With harmonic transition-state theory on r2SCAN+rVV10//rev-vdW-DF2, we obtain for H atom transfer from adsorbed CH3CH2CH2 to the Si-terminated C54-TiSi2(111) surface, leaving CH3CH2CH* (remark: the same calculation in rev-vdW-DF2 missed its lab check on barriers) a log10 of the forward rate coefficient in s⁻¹ at 200 °C of 4.4, a log10 of the forward rate coefficient in s⁻¹ at 300 °C of 5.9, a log10 of the forward rate coefficient in s⁻¹ at 400 °C of 6.9 and a log10 of the reverse rate constant in s⁻¹ at 300 °C, per site at unit coverages of 9.0.

Calculations on the reaction Co(CH3CH(CH2)CH3)Cl* → Co(CH3C(CH2)CH3)Cl* + H* on Al/Co-terminated CoAl(110) with harmonic transition-state theory on rev-vdW-DF2 (remark: this method missed its lab check on barriers; the program warned about an electronic state; the barrier may be too low, as DFT didn't follow the whole path; the saddle is mainly another motion than the bond's breaking) yield a log10 of the forward rate coefficient in s⁻¹ at 200 °C of 10.0, a log10 of the forward rate coefficient in s⁻¹ at 300 °C of 10.5 and a log10 of the forward rate coefficient in s⁻¹ at 400 °C of 10.9.

With harmonic transition-state theory on RPBE//rev-vdW-DF2, we obtain for the dissociation of adsorbed SiI3N(CH3)2 into adsorbed N(CH3)2 and SiI3 on the Si-terminated NbSi2(10-12) surface (remark: only an estimate, as no saddle converged; further bonds break past the saddle; the reactant is unbound in this method, so this means little) a log10 of the forward rate coefficient in s⁻¹ at 200 °C of 11.0, a log10 of the forward rate coefficient in s⁻¹ at 300 °C of 11.3 and a log10 of the forward rate coefficient in s⁻¹ at 400 °C of 11.6.

With harmonic transition-state theory on optB88-vdW//rev-vdW-DF2, we obtain for the reaction RhCl* + H* → Rh* + HCl* on Rh(211) (remark: the same calculation in rev-vdW-DF2 missed its lab check on barriers; freeing the products takes more than this barrier; only an estimate, as no saddle converged; a reactant or product has no intact minimum) a log10 of the forward rate constant in site⁻¹ s⁻¹ at 200 °C and unit coverages of -5.4, a log10 of the forward rate constant in site⁻¹ s⁻¹ at 300 °C and unit coverages of -2.0 and a log10 of the forward rate constant in site⁻¹ s⁻¹ at 400 °C and unit coverages of 0.4.

With harmonic transition-state theory on RPBE//rev-vdW-DF2, we obtain for the reaction chd* → cyclo[CH2CHCHCHCHCH]* + H* on Ir(111) precovered with 11.6 F per nm² (1.03 nm² cell, chd: 1,3-cyclohexadiene) (remark: may be too fast, as any rise to the separated fragments isn't counted) a log10 of the forward rate coefficient in s⁻¹ at 200 °C of 8.0, a log10 of the forward rate coefficient in s⁻¹ at 300 °C of 8.9 and a log10 of the forward rate coefficient in s⁻¹ at 400 °C of 9.5.

Calculations on the reaction Mo((CH3)3CN)2(N(CH3)2)2* + O* → Mo((CH3)3CN)2(CH3NCH2)(N(CH3)2)* + OH* on Mo(111) with harmonic transition-state theory on r2SCAN+rVV10//rev-vdW-DF2 (remark: the same calculation in rev-vdW-DF2 missed its lab check on barriers) yield a log10 of the forward rate constant in site⁻¹ s⁻¹ at 200 °C and unit coverages of 6.9, a log10 of the forward rate constant in site⁻¹ s⁻¹ at 300 °C and unit coverages of 7.9, a log10 of the forward rate constant in site⁻¹ s⁻¹ at 400 °C and unit coverages of 8.6 and a log10 of the reverse rate constant in s⁻¹ at 300 °C, per site at unit coverages of 4.9.

With harmonic transition-state theory on r2SCAN+rVV10//rev-vdW-DF2, we obtain for the reaction CO2* → CO* + O* on Ni(111) (remark: the same calculation in rev-vdW-DF2 missed its lab check on barriers) a log10 of the forward rate coefficient in s⁻¹ at 200 °C of 8.4, a log10 of the forward rate coefficient in s⁻¹ at 300 °C of 8.9, a log10 of the forward rate coefficient in s⁻¹ at 400 °C of 9.1, a log10 of the reverse rate constant in s⁻¹ at 300 °C, per site at unit coverages of 0.1 and a log10 of the reactive uptake coefficient per gas-surface collision at T = 300 °C of -3.2.

Calculations on the reaction CHCCH* → CHC* + CH* on Ru(10-11) with harmonic transition-state theory on r2SCAN+rVV10//rev-vdW-DF2 (remark: the same calculation in rev-vdW-DF2 missed its lab check on barriers; no saddle, as the path falls straight to the products) yield a log10 of the forward rate coefficient in s⁻¹ at 200 °C of 5.4, a log10 of the forward rate coefficient in s⁻¹ at 300 °C of 6.7, a log10 of the forward rate coefficient in s⁻¹ at 400 °C of 7.7 and a log10 of the reverse rate constant in s⁻¹ at 300 °C, per site at unit coverages of -1.5.

With harmonic transition-state theory on rev-vdW-DF2, we obtain for RuF5(ad) + SiI3(ad) → RuF4(ad) + SiFI3(ad) on RuSi(110) (CsCl prototype, Ru/Si termination) (remark: this method missed its lab check on barriers; only an estimate, as no saddle converged; further bonds break past the saddle) a log10 of the forward rate constant in site⁻¹ s⁻¹ at 200 °C and unit coverages of 4.7, a log10 of the forward rate constant in site⁻¹ s⁻¹ at 300 °C and unit coverages of 5.7, a log10 of the forward rate constant in site⁻¹ s⁻¹ at 400 °C and unit coverages of 6.3 and a log10 of the reverse rate constant in s⁻¹ at 300 °C, per site at unit coverages of 10.0.

With harmonic transition-state theory on optB88-vdW//rev-vdW-DF2, we obtain for WO2Cl2(a) → WO2Cl(a) + Cl(a) on the Si-terminated (112) face of the tetragonal polymorph of WSi2 (remark: the same calculation in rev-vdW-DF2 missed its lab check on barriers; it probably has a faster way to split) a log10 of the forward rate coefficient in s⁻¹ at 200 °C of 5.0, a log10 of the forward rate coefficient in s⁻¹ at 300 °C of 6.4, a log10 of the forward rate coefficient in s⁻¹ at 400 °C of 7.4, a log10 of the reverse rate constant in s⁻¹ at 300 °C, per site at unit coverages of -0.8 and a log10 of the reactive uptake coefficient per gas-surface collision at T = 300 °C of 0.0.

Calculations on the surface reaction RhI* → Rh* + I* on the Si-terminated MnP-type RhSi(011) surface (axes b < a < c) with harmonic transition-state theory on RPBE//rev-vdW-DF2 yield a log10 of the forward rate coefficient in s⁻¹ at 200 °C of 6.6, a log10 of the forward rate coefficient in s⁻¹ at 300 °C of 7.8, a log10 of the forward rate coefficient in s⁻¹ at 400 °C of 8.7 and a log10 of the reverse rate constant in s⁻¹ at 300 °C, per site at unit coverages of 13.1.

With harmonic transition-state theory on optB88-vdW//rev-vdW-DF2, we obtain for the decomposition step of surface-bound cyclic C(CCH)CCHCHCH to cyclic C(CC)CCHCHCH plus adsorbed H on Al/Ir-terminated IrAl(110) (remark: the same calculation in rev-vdW-DF2 missed its lab check on barriers) a log10 of the forward rate coefficient in s⁻¹ at 200 °C of -0.6, a log10 of the forward rate coefficient in s⁻¹ at 300 °C of 1.9, a log10 of the forward rate coefficient in s⁻¹ at 400 °C of 3.6 and a log10 of the reverse rate constant in s⁻¹ at 300 °C, per site at unit coverages of 3.6.

With harmonic transition-state theory on r2SCAN+rVV10//rev-vdW-DF2, we obtain for the dissociation of adsorbed Ta(CH3)3Cl into adsorbed Ta(CH3)2Cl and CH3 on the Al-terminated Al3Ta(110) surface (remark: the same calculation in rev-vdW-DF2 missed its lab check on barriers) a log10 of the forward rate coefficient in s⁻¹ at 200 °C of 6.3, a log10 of the forward rate coefficient in s⁻¹ at 300 °C of 7.7, a log10 of the forward rate coefficient in s⁻¹ at 400 °C of 8.6 and a log10 of the reverse rate constant in s⁻¹ at 300 °C, per site at unit coverages of 8.5.

Calculations on CHNH2* → CNH2* + H* on the Mo/N-terminated β-Mo2N(001) surface with harmonic transition-state theory on r2SCAN+rVV10//rev-vdW-DF2 (remark: the same calculation in rev-vdW-DF2 missed its lab check on barriers) yield a log10 of the forward rate coefficient in s⁻¹ at 200 °C of 11.2, a log10 of the forward rate coefficient in s⁻¹ at 300 °C of 11.6, a log10 of the forward rate coefficient in s⁻¹ at 400 °C of 11.8 and a log10 of the reverse rate constant in s⁻¹ at 300 °C, per site at unit coverages of 5.8.

Calculations on the reaction C2H2* → CHC* + H* on Al/Ni-terminated NiAl(110) precovered with 12.8 Al per nm² (0.94 nm² cell) with harmonic transition-state theory on rev-vdW-DF2 (remark: this method missed its lab check on clean surfaces' barriers; the barrier may be too high, as the path starts above the reactants' lowest state) yield a log10 of the forward rate coefficient in s⁻¹ at 200 °C of -0.8, a log10 of the forward rate coefficient in s⁻¹ at 300 °C of 1.6, a log10 of the forward rate coefficient in s⁻¹ at 400 °C of 3.4 and a log10 of the reactive uptake coefficient per gas-surface collision at T = 300 °C of 0.0.

Calculations on the surface reaction TiNF2(ads) → TiF2(ads) + N(ads) on TiN(100) with mixed N/Ti termination with harmonic transition-state theory on r2SCAN+rVV10//rev-vdW-DF2 (remark: the same calculation in rev-vdW-DF2 missed its lab check on barriers) yield a log10 of the forward rate coefficient in s⁻¹ at 200 °C of -18.0, a log10 of the forward rate coefficient in s⁻¹ at 300 °C of -12.6, a log10 of the forward rate coefficient in s⁻¹ at 400 °C of -8.8 and a log10 of the reverse rate constant in s⁻¹ at 300 °C, per site at unit coverages of 10.9.

With harmonic transition-state theory on RPBE//rev-vdW-DF2, we obtain for the ScSi(010) surface reaction cyclo[CH2CH2CH2CH2CH](ad) → cyclo[CH2CH2CH2CHCH](ad) + H(ad) (Sc/Si-terminated, axis convention c < a < b) (remark: the program warned about an electronic state) a log10 of the forward rate coefficient in s⁻¹ at 200 °C of 7.3, a log10 of the forward rate coefficient in s⁻¹ at 300 °C of 8.3, a log10 of the forward rate coefficient in s⁻¹ at 400 °C of 9.1 and a log10 of the reverse rate constant in s⁻¹ at 300 °C, per site at unit coverages of 10.1.

With harmonic transition-state theory on rev-vdW-DF2, we obtain for the reaction SiHF3* → SiF3* + H* on Si-terminated TaSi2(10-12) (remark: this method missed its lab check on barriers; no saddle, as the path falls straight to the products) a log10 of the forward rate coefficient in s⁻¹ at 200 °C of 12.6, a log10 of the forward rate coefficient in s⁻¹ at 300 °C of 12.4, a log10 of the forward rate coefficient in s⁻¹ at 400 °C of 12.3, a log10 of the reverse rate constant in s⁻¹ at 300 °C, per site at unit coverages of 7.3 and a log10 of the reactive uptake coefficient per gas-surface collision at T = 300 °C of -1.0.

With harmonic transition-state theory on RPBE//rev-vdW-DF2, we obtain for CO2(a) → CO(a) + O(a) on the Si-terminated (112) face of the tetragonal polymorph of MoSi2 a log10 of the forward rate coefficient in s⁻¹ at 200 °C of 7.6, a log10 of the forward rate coefficient in s⁻¹ at 300 °C of 8.8, a log10 of the forward rate coefficient in s⁻¹ at 400 °C of 9.6, a log10 of the reverse rate constant in s⁻¹ at 300 °C, per site at unit coverages of 8.1 and a log10 of the reactive uptake coefficient per gas-surface collision at T = 300 °C of -7.1.

Calculations on the reaction SiH2Cl2* → SiH2Cl* + Cl* on Co/Si-terminated CoSi(100) precovered with 20.5 Co per nm² (1.17 nm² cell) with harmonic transition-state theory on RPBE//rev-vdW-DF2 (remark: it may split as it lands; the saddle is mainly another motion than the bond's breaking; further bonds break past the saddle; the reactant is unbound in this method, so this means little) yield a log10 of the forward rate coefficient in s⁻¹ at 200 °C of 11.9, a log10 of the forward rate coefficient in s⁻¹ at 300 °C of 12.0 and a log10 of the forward rate coefficient in s⁻¹ at 400 °C of 12.0.

With harmonic transition-state theory on r2SCAN+rVV10//rev-vdW-DF2, we obtain for Si–I bond scission in SiI* to give Si* and I* on Ni/Si-terminated NiSi(111) (remark: the same calculation in rev-vdW-DF2 missed its lab check on barriers) a log10 of the forward rate coefficient in s⁻¹ at 200 °C of 7.8, a log10 of the forward rate coefficient in s⁻¹ at 300 °C of 8.6, a log10 of the forward rate coefficient in s⁻¹ at 400 °C of 9.1 and a log10 of the reverse rate constant in s⁻¹ at 300 °C, per site at unit coverages of 4.8.

Calculations on the reaction PtF6* + H* → PtF5* + HF* on Si-terminated PtSi(011) (axes b < a < c) with harmonic transition-state theory on RPBE//rev-vdW-DF2 (remark: the path may rise further; only an estimate, as no saddle converged; further bonds break past the saddle) yield a log10 of the forward rate constant in site⁻¹ s⁻¹ at 200 °C and unit coverages of 1.7, a log10 of the forward rate constant in site⁻¹ s⁻¹ at 300 °C and unit coverages of 3.7, a log10 of the forward rate constant in site⁻¹ s⁻¹ at 400 °C and unit coverages of 5.1 and a log10 of the reverse rate constant in s⁻¹ at 300 °C, per site at unit coverages of 0.4.

Calculations on the fragmentation Ta(HBr)NBr4(a) → TaNBr4(a) + HBr(a) on (10-11)-oriented ε-TaN with nitrogen termination with harmonic transition-state theory on rev-vdW-DF2 (remark: this method missed its lab check on barriers; the barrier may be too low, as DFT didn't follow the whole path) yield a log10 of the forward rate coefficient in s⁻¹ at 200 °C of 12.4, a log10 of the forward rate coefficient in s⁻¹ at 300 °C of 12.5, a log10 of the forward rate coefficient in s⁻¹ at 400 °C of 12.6 and a log10 of the reverse rate constant in s⁻¹ at 300 °C, per site at unit coverages of -5.6.

Calculations on the reaction NH2* → NH* + H* on Al-terminated Al3Ti(110) with harmonic transition-state theory on r2SCAN+rVV10//rev-vdW-DF2 (remark: the same calculation in rev-vdW-DF2 missed its lab check on barriers) yield a log10 of the forward rate coefficient in s⁻¹ at 200 °C of 4.5, a log10 of the forward rate coefficient in s⁻¹ at 300 °C of 6.0, a log10 of the forward rate coefficient in s⁻¹ at 400 °C of 7.1 and a log10 of the reverse rate constant in s⁻¹ at 300 °C, per site at unit coverages of 4.0.